Within PBEsol, Co2GeSi in Pmn21 is found to have an electronic DOS in a window of about ±0.2 eV centered on the Fermi energy of 0.620 states/eV per atom, a spin polarization near the Fermi level of -19.75 % and a highest spin magnetic moment among all atomic sites of 0.227 Bohr magnetons.